Calculations on MgNi2Al(110) surface (#225) (6.2-Å-thick slab) with DFT-PBEsol yield a surface energy γ of 1.57 J/m^2.

With r2SCAN+SOC, we obtain for VW2CN2(11-20) surface (#187) (8.5-Å-thick slab) a surface energy γ of 3.27 J/m^2.

With DFT (r2SCAN), we obtain for a substitutional Se impurity at the Li site (Se(Li)) in ilmenite-type LiNbO3 (#148) (site fraction 1/8) a net spin magnetisation per cell of 1 μ_B and a highest spin magnetic moment among all atomic sites of 0.357 μ_B.

Calculations on a substitutional Si impurity at the Ge site (Si(Ge)) in In2SnGeTe4 (#10) (site fraction 1/4) with DFT-PBEsol yield a density of states within about 0.4 eV of the Fermi energy of 0.416 states/eV per atom.

With r2SCAN+rVV10, we obtain for the (001) surface of Fe2Pt2Ni5 (C2/m) (12.5 Å film) (remark: doubtful: it includes the strain energy of another functional's geometry) a surface energy γ of 2.06 J/m^2.

With DFT (r2SCAN), we obtain for Hf3Ir2PdZnIn2 (#38) a reflectance (589 nm) of 50.91 %, a n(589 nm) of 3.967, an optical extinction coefficient at a wavelength of 589 nm of 2.766, a n(193 nm) of 1.467 and an optical extinction coefficient at a wavelength of 193 nm of 2.364.

Calculations on Cd7HgS6Te2 (#156) with DFT (r2SCAN) yield a unit-cell edge length a of 4.283 Å and a unit cell dimension c of 27.94 Å.

Calculations on a neutral vacancy on the Pd sublattice (V(Pd)) (site 2 of 3) in Pd5AuIn6 (#10) (24 atoms per supercell, pure elements as reference) with DFT (r2SCAN) yield a formation energy E_f of 0.90 eV.

With LAK, we obtain for a substitutional Lu impurity at the Ba site (Lu(Ba)) in NiAs-type BaO (#194) (doped with 12.5% lutetium) (remark: doubtful) a net spin magnetisation per cell of 0.345 μ_B and a highest spin magnetic moment among all atomic sites of 0.019 μ_B.

With hybrid DFT (HSE06), we obtain for Br substituting for Cl in Ag2ClF2 (Fddd) (1 in 6) (remark: doubtful: the cells may differ in a second way, such as a distortion that only some of them made, so their differences needn't come from the stated change) a density of states within about 0.4 eV of the Fermi energy of 0.315 states/eV per atom.

With r2SCAN+SOC, we obtain for the (001) surface of Y3Cu4Si2 (C2/m) (7.7 Å film) a vacuum work function of 3.58 eV.

With LAK, we obtain for SrV3O7 (#59) a highest spin magnetic moment among all atomic sites of 1.029 μ_B.

With N12-SX, we obtain for CsSnSbBr6(11-20) surface (#149) (3.7-Å-thick slab) a calculated minimum vertical band gap of 3.006 eV.

Calculations on a neutral Zn vacancy (site 1 of 6) in CdZn6Te7 (R3m) (42-atom cell) with DFT-PBEsol yield a mean outward relaxation of the nearest neighbours around the defect of -0.211 Å and a largest atomic shift in the host crystal of 0.387 Å.

Calculations on Pd2AuAg2In2 (#12) with hybrid DFT (HSE06) (remark: doubtful: it includes the strain energy of another functional's geometry) yield an enthalpy of formation of -0.33 eV per atom.

With WC, we obtain for a substitutional Hg impurity at the Ga site (Hg(Ga)) in AgGaAl5 (#123) (site fraction 1/4) a density of states within about 0.4 eV of the Fermi energy of 0.393 states/eV per atom.

Calculations on Hg2Zn2STe3 (#8) with Stillinger-Weber (force field) yield a volume of 28.7 Å³ per atom.

With MS-B86bl, we obtain for a substitutional Cd impurity at the Bi site (Cd(Bi)) (next to 3 Bi) in Bi3Te2S (#164) (site fraction 1/18) (remark: doubtful: it includes the strain energy of another functional's geometry) a substitution energy of 0.89 eV.

With TM, we obtain for a (001)-oriented slab of Sc2NiAl4Si2 (roughly 9 angstroms thick, using the ordered phase's crystallographic axes, outermost scandium atoms replaced by hafnium) a density of states within about 0.2 eV of the Fermi energy of 0.477 states/eV per atom.

Calculations on a substitutional Cr impurity at the Mn site (Cr(Mn)) in MnFe4 (#166) (site fraction 1/7) with PET-OMat-S (machine-learned potential) yield a substitution energy of -0.14 eV.

With PBEsol+DMFT, we obtain for a neutral vacancy on the O sublattice (V(O)) (next to 6 Mg) in Mg6CoNiO8 (#123) (simulation box of 32 atoms) a max. long-lived d moment (PM state) of 2.875 μ_B and a maximum instantaneous local moment of a d shell of 2.897 μ_B.

With optPBE-vdW, we obtain for a substitutional P impurity at the Ga site (P(Ga)) in hexagonal YGaO3 (#185) (site fraction 1/6) a calculated width of the largest electronic gap close to E_F of 1.860 eV and a calculated ε(lowest unoccupied) − ε(highest occupied) of 1.860 eV.

Calculations on Sn2Si3GeSe12 (#1) with DFT-PBEsol yield an enthalpy of formation of -0.30 eV per atom.

With hybrid DFT (HSE06), we obtain for the neutral Ni self-interstitial (Ni(i)) in Ni2In2Bi (#156) (30 atoms per supercell, pure elements as reference) (remark: doubtful: it includes the strain energy of another functional's geometry) a formation energy E_f of 0.51 eV.

With DFT (LDA), we obtain for a neutral vacancy on the K sublattice (V(K)) in RbKAuSb (#40) (simulation box of 32 atoms) (remark: doubtful) a net spin magnetisation per cell of 0.009 μ_B and a highest spin magnetic moment among all atomic sites of 0.001 μ_B.

With SCAN+rVV10, we obtain for a substitutional P impurity at the C site (P(C)) (site 6 of 6) in GeSiC3 (#8) (site fraction 1/18) (remark: doubtful: it includes the strain energy of another functional's geometry) a substitution energy of -0.70 eV.

Calculations on Mg4PdBi(001) surface (#15) (7.9-Å-thick slab) with DFT (r2SCAN) yield a surface energy γ of 0.83 J/m^2.

With hybrid DFT (HSE06), we obtain for Cs2CaCl2IBr (Cmcm) a volume of 40.4 Å³ per atom.

Calculations on a neutral vacancy on the O sublattice (v(O)) (2-fold site) in K2BaMnV2O8 (#164) (28 atoms per supercell, pure elements as reference) with vdW-DF (remark: doubtful: it includes the strain energy of another functional's geometry) yield a formation energy E_f of 5.57 eV.

With HSE12, we obtain for a substitutional Sn impurity at the Ti site (Sn(Ti)) in a sheet of ZrTi3Se8 (site fraction 1/9) a calculated width of the largest electronic gap close to E_F of 0.634 eV and a calculated ε(lowest unoccupied) − ε(highest occupied) of 0.634 eV.

Calculations on Zn2SnGeP4 (#82) with DFT-PBEsol yield a volume of 21.0 Å³ per atom.

With PBEsol+DMFT, we obtain for the neutral Co self-interstitial (Co(i)) in HfCoAl2 (#123) (simulation box of 32 atoms) a max. long-lived d moment (PM state) of 0.365 μ_B and a maximum instantaneous local moment of a d shell of 1.381 μ_B.